formula	space group	system	method	remark	result
La3Ag3In	P-1	(001) surface, 14.6 Å film	vdW-DF3-opt1	-	electronic density of states near the Fermi level (within about 0.2 eV) 1.018 states/eV per atom
MgAg6Bi	P-6m2	-	vdW-DF-cx	-	electronic density of states near the Fermi level (within about 0.4 eV) 0.335 states/eV per atom
MgZn5S4Se2	Cm	-	DFT (r2SCAN)	-	a-axis lattice constant 20.29 Å; lattice parameter b 3.904 Å; c-axis length 6.403 Å
V2O5 (vanadium(V) oxide)	P-1	substitutional yttrium on the vanadium site (Y_{V}) (5-fold site), 1/8 substitution	hybrid DFT (HSE06)	doubtful: it includes the strain energy of another functional's geometry	substitutional energy 1.60 eV
ordered HfS1.2Se0.8	C2/m	atomically thin sheet, 2L	optB88-vdW	-	E_vac − E_VBM 6.26 eV
Ba3InSe4Cl	I4/mcm	neutral Ba vacancy (9-fold site), 36-atom cell, from the pure elements	r2SCAN+rVV10	-	defect formation energy 7.10 eV
YSeF	P4/nmm	-	HSEsol	-	me* 0.37 m_0
Ba2Sr2SnS5	Cm	-	DFT (PBEsol)	-	harmonic average of the effective mass of holes over crystal directions 0.436 m_0; median of the energy distribution of optical transitions 4.449 eV
PtNi2Si4	R-3m	(11-20) surface, 5.5 Å film	DFT (PBEsol)	-	work function φ 4.96 eV
Ir2Co3PtAl2	Pmmm	-	DFT (PBEsol)	-	net magnetization 0.59 Bohr magnetons per atom
Sn3Ge3S4Se8	-	sheet	hybrid DFT (HSE06)	-	electron affinity χ 5.32 eV
L11 PtCu	-	substitutional indium on the platinum site (In_{Pt}), 1/16 substitution	DFT (PBEsol)	-	substitutional energy 0.10 eV
Ca3Ir2Ga	R-3c	substitutional germanium on the gallium site (Ge_{Ga}), 1/4 substitution	DFT (r2SCAN)	-	substitutional energy -0.37 eV
LaCu2Zn4	I4/mmm	(101) surface, 8.0 Å film	r2SCAN+D3(BJ)+SOC	-	surface energy per unit area 1.73 J m-2
Nb2CrCo	P4/mmm	-	DFT-LDA	-	electronic density of states near the Fermi level (within about 0.4 eV) 1.023 states/eV per atom
Sr2AlGeP	P21/m	(010) surface, 12.7 Å film	hybrid DFT (HSE06)	-	surface energy per unit area 0.86 J m-2
BaYAg2	P4/mmm	(110) surface, 5.3 Å film	MS-PBEl	-	electronic density of states near the Fermi level (within about 0.2 eV) 1.052 states/eV per atom
Ti3Ta	Imm2	(100) face, slab thickness = 4.2 Å	DFT (r2SCAN)	-	mean distance to the closest neighbouring atom 2.664 Å; vertical distance between the film's topmost and bottommost nuclei 2.713 Å; shortest interatomic distance 2.453 Å
Sr3Si5	P31m	neutral silicon monovacancy (V_{Si}) (3-fold site), simulation box of 48 atoms	r2SCAN+SOC	-	electronic density of states near the Fermi level (within about 0.4 eV) 0.322 states/eV per atom
InBi4Se7	P-3m1	neutral Se vacancy (site 3 of 4), 36-atom cell, from the pure elements	r2SCAN+D3(BJ)	-	defect formation energy 1.92 eV
ordered Ga0.4Al0.6P	C2	(100) face, slab thickness = 12.9 Å	hybrid DFT (HSE06)	-	surface energy per unit area 1.66 J m-2
Ti2TaNbC4	I4/mmm	neutral Ti vacancy, 32-atom cell, from the pure elements	DFT (PBEsol)	-	defect formation energy 6.87 eV
Nb2WRuO8	Cmmm	(010) surface, 3.4 Å film	DFT (PBEsol)	doubtful: a missing or small moment may come from starting with too little spin, or none	work function φ 6.47 eV
Sc3PdAl3Si2	P31m	substitutional tin on the silicon site (Sn_{Si}), 1/6 substitution	DFT (r2SCAN)	doubtful: the average over energy may be far from the value at the Fermi level itself, and can even change the other way	electronic density of states near the Fermi level (within about 0.4 eV) 0.406 states/eV per atom
Sc5Sn3	P63/mcm	neutral tin monovacancy (V_{Sn}), simulation box of 32 atoms	hybrid DFT (HSE06)	-	electronic density of states near the Fermi level (within about 0.4 eV) 0.556 states/eV per atom
MoVSe4	Pmma	-	hybrid DFT (HSE06)	-	largest on-site spin moment 1.215 μ_B; electronic density of states near the Fermi level (within about 0.4 eV) 0.175 states/eV per atom; spin polarisation of the electronic states near the Fermi level -30.43 %
ordered Ga1.5Al0.5NAs	P1	-	DFT (PBEsol)	doubtful: it relaxed to a cell whose proportions differ from the given one's by over 8%	cell volume per atom 16.3 Å^3/atom
Ca5Sb3	P63/mcm	substitutional bismuth on the antimony site (Bi_{Sb}), 1/12 substitution	DFT (PBEsol)	-	substitutional energy 0.36 eV
ScPt3Ga3	R-3	(0001) face, slab thickness = 11.7 Å	hybrid DFT (HSE06)	-	calculated energy band gap 0.00 eV
La2YO3	P-3m1	neutral La vacancy, 24-atom cell, from the pure elements	MACE-MPA-0 (machine-learned potential)	-	defect formation energy 1.95 eV
Nb4W3	-	thin (0001)-oriented layer, ~13 Å slab cut parallel to the {111} planes of the cubic parent structure	mBEEF	-	work function φ 4.18 eV
A15 Mo3Al	-	substitutional indium on the aluminum site (In_{Al}), 1/8 substitution	mBEEF	-	electronic density of states near the Fermi level (within about 0.4 eV) 0.450 states/eV per atom